First-principles data

Formula & Space group & Case & Functional & Result \\
\hline
tetragonal Cu$_{14}$ZnIn & #123 & neutral H at an interstitial site (H$_{i}$), 32-atom supercell & GAM & density of electronic states g(E) within roughly 0.4 eV on either side of the Fermi level 0.269 states/eV per atom \\
trigonal In$_{2}$AlAs$_{3}$ & #164 & (10$\bar{1}$0) facet, 6.8 Å slab & HSE06 & theoretical E$_{g}$ 0.00 eV \\